Computed values

compound & symmetry & case & functional & remark & result \\
\hline
initially unpassivated 4H-SiC(11-20) with 7.5 nm⁻² adsorbed H & - & removal of one surface atom as SiH(g), lateral cell area of 1.07 nm² & r2SCAN+rVV10 & not checked against measurements; an upper bound & removal energy (at the easiest site found, with any ligands taken from the surface) 8.63 eV \\
gas-phase insertion Si(CH3)3(N(CH3)2) + GeH2 → CH3GeH2Si(CH3)2N(CH3)CH3 & - & - & transition-state theory with Eckart tunneling on PW6B95-D3(BJ)//ωB97X-D3(BJ) & the same calculation in ωB97M-V missed its lab check on rates; may be far slower at low pressure & log10 of the rate constant in cm³ molecule⁻¹ s⁻¹ (100 °C, high-pressure limit) -22.0; log10 of the rate constant in cm³ molecule⁻¹ s⁻¹ (200 °C, high-pressure limit) -20.6; log10 of the rate constant in cm³ molecule⁻¹ s⁻¹ (300 °C, high-pressure limit) -19.6; log10 of the rate constant in cm³ molecule⁻¹ s⁻¹ (400 °C, high-pressure limit) -18.9 \\
InF3 (01-12) surface & - & ligand transfer F* + SiCl4 → Cl* + SiFCl3, which hands Cl to a top In atom (originally bonded to 6 F; already with 2 Cl in place of as many F), lateral cell area of 1.17 nm² & r2SCAN+rVV10 & the saddle covers only a later part of the step & Bader charge of the reacting In atom at the transition state 2.06 e; Bader charge of the reacting F atom at the transition state -0.87 e; Bader charge of the reacting Si atom at the transition state 3.06 e; Bader charge of the reacting Cl atom at the transition state -0.64 e \\
wurtzite GaN & P63mc & S on N's site next to interstitial H, net spin 0 μB at charge +2 and 1 μB at charge +1 & HISS & one charge is never the lowest (negative U); the pair isn't bound at some charges; from an extrapolated curve; such barriers missed their lab check, and real ones can be far lower & classical capture barrier from the configuration-coordinate curves (electron capture at charge +2) 0.03 eV; Marcus capture barrier (electron capture at charge +2) 0.03 eV; Marcus capture barrier (hole capture at charge +1) 1.41 eV \\
(0001) face of beta-Si3N4 carrying 6.0 OH and 6.0 NH groups per square nanometer & - & etch step (*N)2(*NH)SiF + HF(g) → (*N)2SiF2···*NH2 (HF adding across the Si-N back bond (to *NH)), periodic slab with a lateral area of 1.50 nm² & r2SCAN+rVV10 & not checked against measurements; the surface is metastable, as it has a lower form & adsorption energy before reaction (negative if bound) -0.63 eV \\
Zr diffusion along the Σ5 (310)[001] symmetric tilt grain boundary in bcc Mo & - & - & r2SCAN & this method missed its lab check; may depend on the cell's width & activation energy including any defect formation (along [001]) 2.99 eV; activation energy in the easiest direction minus the bulk's -1.35 eV; activation energy in the easiest direction minus the bulk's, plus the segregation energy -1.82 eV \\
MnCl2 (10-14) surface & - & reaction MnH* + Cl* → Mn vacancy + MnHCl(g) at a top Mn atom (originally bonded to 5 Cl), lateral cell area of 1.58 nm² & ωB97M-V//r2SCAN+rVV10 & not checked against measurements & desorption energy of the etch product 2.75 eV \\
amorphous SiO2 surface with 4.1 OH groups per square nanometer & - & reaction O-H* + O-Nb(NtBu)(NEt2)2* → (O)2Nb(NtBu)(NEt2)* + HNEt2 (later ligand exchange; following O-H* + Nb(NtBu)(NEt2)3 → O-Nb(NtBu)(NEt2)2* + HNEt2; the grafted Nb is bonded to one O of the surface), periodic cell with a 1.45 nm² cross section & RPBE//r2SCAN+rVV10 & r2SCAN+rVV10 missed its lab check on barriers; may be largely strain; one patch of a glass that a learned potential made & activation barrier (largest rise from a minimum to a saddle) 0.41 eV; reverse barrier (from the adsorbed products) 0.59 eV; overall barrier (largest rise from any state to a later one, desorption included) 0.41 eV \\